DFT results

formula	space group	system	functional	result
C14H12N2O6Zn	C2/c	-	r2SCAN+rVV10	N 2p PDOS per atom integrated over occupied states 3.2; N 2p-band center vs. VBM (occupied states) -4.05 eV; H 1s PDOS per atom integrated over occupied states 0.6; H 1s-band center vs. VBM (occupied states) -6.27 eV; Zn 3d PDOS per atom integrated over occupied states 9.9; Zn 3d-band center vs. VBM (occupied states) -4.78 eV
Ag1 Ba1 Ge2	Cmcm	-	r2SCAN meta-GGA	average Bader volume of Ba 28.0 Å^3; average Bader volume of Ag 25.0 Å^3; average Bader volume of Ge 26.5 Å^3
Hg1 In2 Te2	P21/m	-	r2SCAN+rVV10	average interband contribution to Im(ε) in the 800–2500 nm range 17
Cu2 Sb1 Y2	P4/mbm	-	r2SCAN meta-GGA	450 nm reflectance 48 %; 550 nm reflectance 53 %; 633 nm reflectance 51 %; 650 nm reflectance 50 %
La2Ta2O7F2	C2/m	-	r2SCAN meta-GGA	elastic tensor component C46 1.2 GPa
Ba8 Mn8 O23	Amm2	-	r2SCAN+U shifted to the HSE06 gap	lowest photon energy with direct absorption coefficient α_dir ≥ 1 μm⁻¹ 3.27 eV; computed absorption onset relative to the band gap 0.00 eV; lowest photon energy with direct absorption coefficient α_dir ≥ 10 μm⁻¹ 3.43 eV; direct absorption coefficient at 589 nm 0.00 per μm; ideal PCE at 0.5 μm absorber thickness (direct transitions only) 2.4 %
B1 Ni4 Zn1	Immm	-	r2SCAN meta-GGA	Ni 3d PDOS per atom integrated over occupied states 8.9; Ni 3d-band center vs. EF (occupied states) -1.98 eV; Zn 3d PDOS per atom integrated over occupied states 10; Zn 3d-band center vs. EF (occupied states) -7.20 eV; B 2p PDOS per atom integrated over occupied states 2.8; B 2p-band center vs. EF (occupied states) -5.61 eV
Ho3 Nd1 S6	P21/m	-	r2SCAN meta-GGA	bulk modulus divided by modulus of rigidity 2.10; speed of sound (longitudinal) 4.67 km/s; shear wave velocity 2.52 km/s; mean sound speed 2.81 km/s; Debye temperature 293 K; glass limit of κ_lat 0.66 W m-1 K-1
Ag1 In1 Sc2	P4/mmm	-	r2SCAN meta-GGA	interband contribution to ε2 at 0.5 eV 14; interband contribution to ε2 at 0.75 eV 16; interband contribution to ε2 at 1 eV 18; interband contribution to ε2 at 1.25 eV 19; interband contribution to ε2 at 1.5 eV 16; interband contribution to ε2 at 2 eV 14
Pu(SeO3)2	P21/c	-	r2SCAN meta-GGA	computed Eg (direct) 1.37 eV; computed band gap including spin-orbit coupling 1.34 eV
In2 Mg8 Sb1	C2/m	-	r2SCAN meta-GGA	interband contribution to ε2 at 3 eV 7.7; interband contribution to ε2 at 5 eV 1.7
CsPaB2O6	Pmn21	-	HSE06 hybrid DFT	computed Eg (direct) 5.39 eV; computed band gap including spin-orbit coupling 4.85 eV; computed direct band gap with SOC 5.07 eV
Pt12In3Sn	P4/mmm	-	r2SCAN meta-GGA	average QTAIM charge of Pt -0.39 e; average QTAIM charge of In 1.14 e; average QTAIM charge of Sn 1.25 e
Ag1 Cu1 Te3 Zr1	C2/m	-	r2SCAN+rVV10	bandgap pressure coefficient αP -64.8 meV/GPa; computed volumetric deformation potential of the energy gap 2.66 eV; computed logarithmic volume derivative of the minimum direct bandgap 2.23 eV; inverse volume compressibility 41.1 GPa
titanium(II) selenide (TiSe)	P-6m2	-	r2SCAN meta-GGA	zz component of the Ti electric-field-gradient tensor in its principal axis system 0.56 ×10²¹ V/m²; (Vxx − Vyy)/Vzz at the Ti site 0.00; magnitude of CQ(Ti) 3.34 MHz; highest NQR transition frequency for Ti 0.717 MHz; zz component of the Se electric-field-gradient tensor in its principal axis system 1.53 ×10²¹ V/m²; (Vxx − Vyy)/Vzz at the Se site 0.00
CsSn2MoF8	P-1	-	r2SCAN+U	E_f -2.64 eV atom⁻¹
RbBaHgBi	F-43m	-	HSE06 hybrid DFT	computed Eg 1.03 eV
Gd4Te3Se4	C2/m	-	r2SCAN+rVV10	Te 5p-band center vs. VBM (occupied states) -1.86 eV; Se 4p PDOS per atom integrated over occupied states 4.6; Se 4p-band center vs. VBM (occupied states) -1.87 eV
Ca3 Ga2 Pd6	Im-3m	-	r2SCAN meta-GGA	450 nm reflectance 42 %; 550 nm reflectance 52 %; 633 nm reflectance 56 %; 650 nm reflectance 55 %
Ga3 Pt4 Sc1 Y2	P-4m2	-	r2SCAN meta-GGA	Ga 4s PDOS per atom integrated over occupied states 1.2; Ga 4s-band center vs. EF (occupied states) -7.19 eV; Ga 4p PDOS per atom integrated over occupied states 2.4; Ga 4p-band center vs. EF (occupied states) -3.42 eV
Ba1 F6 Ni1 Pb1	P3	-	r2SCAN+U	Ni atomic magnetic moment μ(Ni) 1.74 μ_B
Y2NbRh3	R-3m	-	r2SCAN meta-GGA	elastic tensor component C11 239 GPa; elastic tensor component C12 76.0 GPa; elastic tensor component C13 105 GPa; elastic tensor component C33 295 GPa; elastic tensor component C44 36.7 GPa; elastic tensor component C14 4.9 GPa
Li1 Pm1 Pt1 Sn1	F-43m	119Sn Mössbauer spectroscopy	r2SCAN meta-GGA	δIS (Sn, rel. to CaSnO3 or SnO2) 1.59 mm/s; quadrupole splitting (QS) at the Sn site 0.00 mm/s
O3 Pb2 Tl2	C2/c	-	r2SCAN meta-GGA	energy above the convex hull 24 meV atom⁻¹; atomization energy per atom 3.59 eV atom⁻¹; density ρ 9.12 g/cm³; formation energy per atom including spin-orbit coupling -0.876 eV atom⁻¹